DFT results

| formula | system | theory | remark | result |
|---|---|---|---|---|
| amorphous HfO2 with 6.7 OH per nm² | Cl atom (in C2H6ClSi; bonded to Si; accepting an H bond from O) of reacted SiMe2Cl2 (split into C2H6ClSi (on O) and Cl (on Hf)), coverage 0.84 per nm² | r2SCAN on r2SCAN+rVV10 geometries | one small patch, and a learned potential made the glass; other products may be lower | Bader charge on Cl in the ground state -0.79 e; q_Bader(Cl) with the core hole (hole charge included) 0.01 e; core-hole-induced increase in the adsorbate's Bader electron count (overestimates CT) 0.10 |
| Ru(cyclo-C(CH2CH3)CCHCHCH)* → Ru* + cyclo-C(CH2CH3)CCHCHCH* on Ru(10-15) | - | harmonic transition-state theory on r2SCAN+rVV10//rev-vdW-DF2 | the same calculation in rev-vdW-DF2 missed its lab check on barriers; an adsorbate's ring lies on the surface, and has nearly left its metal; no saddle, and the path may rise further | log10(kf/s⁻¹) at 200 °C 3.9; log10(kf/s⁻¹) at 300 °C 5.5; log10(kf/s⁻¹) at 400 °C 6.6 |